Task: estimate the r²SCAN+rVV10 result for Ba2Be3O5 (space group P321, no. 150).
Answer: enthalpy of formation -2.96 eV atom⁻¹

Q: What does PBEsol give for Si: silicon with 4 H added, structure fcde6e?
A: The relative energy (starting structure = 0) is -2.85 eV.